Calculated properties

Task: estimate the r2SCAN meta-GGA result for cubic Ag3 O4 Tl1 (space group No. 225).
Answer: heat of formation -0.24 eV per atom

Task: estimate the r²SCAN+U result for trigonal F6 In1 Na1 Ni1 (space group No. 163).
Answer: elastic bulk modulus 46 GPa, shear modulus G 23 GPa and Young's modulus (Y) 58 GPa

Q: What does r2SCAN meta-GGA give for orthorhombic Ir1 Mn1 Si1 (space group No. 62)?
A: The volume is 14.2 Å^3/atom.

Q: What does DD-r²SCANH give for triclinic Al3 B2 O20 P5 (space group No. 1)?
A: The calculated bandgap is 11.09 eV.

Task: estimate the HSE06 hybrid DFT result for hexagonal N4 P2 Sr1 (space group No. 182).
Answer: calculated bandgap 4.18 eV

Q: What does GGA-PBE give for cubic B1 Ir3 Sc1 (space group No. 221)?
A: The mass per unit volume is 14.78 g cm⁻³, the energy above the convex hull of competing phases is -24 meV atom⁻¹, the cohesion energy is 7.12 eV per atom and the density of states at the Fermi energy is 0.45 per eV per atom.

Task: estimate the r2SCAN meta-GGA result for trigonal C1 Ta1 W1 (space group No. 156).
Answer: K_0 300 GPa

Q: What does GGA-PBE give for tetragonal Er2 Mg3 (space group No. 139) (nonmagnetic calculation)?
A: The heat of formation is -0.05 eV per atom.

Task: estimate the an optimally tuned hybrid (PBE-based) result for Rb2SnO3 (space group Cmcm).
Answer: optimally tuned α_SR 26.0 % and spread of the WF selected for tuning 1.17 Å²

Task: estimate the G0W0 from r²SCAN result for Nb2Br7F3 (space group C2) (start: r²SCAN).
Answer: smallest vertical quasi-particle gap at the G₀W₀ level with an r²SCAN reference 3.77 eV and difference between the direct and fundamental band gaps (G0W0 from r2SCAN) 0.03 eV

Q: What does HSE06 hybrid DFT give for LiYTeS (space group R3m)?
A: The heat of formation is -1.75 eV per atom.

Q: What does r²SCAN+U give for Rb2MnBr6 (space group P-3m1)?
A: The magnetic moment is 0.00 μB per atom.

Task: estimate the an optimally tuned hybrid (PBE-based) result for monoclinic Cs1 K2 Lu3 O6 (space group No. 12).
Answer: optimally tuned α_SR 27.2 % and spread of the WF selected for tuning 1.55 Å²

Task: estimate the r²SCAN+rVV10 result for trigonal Ba4 C18 Ni3 (space group No. 164).
Answer: heat of formation -0.12 eV per atom

Q: What does r²SCANh give for trigonal Ba3 Hf2 O9 Sn1 (space group No. 164)?
A: The calculated min. direct gap is 6.02 eV, the calculated E_g^SOC is 5.73 eV, the mass per unit volume is 7.98 g cm⁻³ and the energy above the convex hull of competing phases is -1 meV atom⁻¹.

Q: What does r2SCAN meta-GGA give for tetragonal As1 Eu1 Ir1 (space group No. 109)?
A: The mass per unit volume is 10.74 g cm⁻³, the cohesion energy is 4.99 eV per atom and the density of states at the Fermi energy is 0.89 per eV per atom.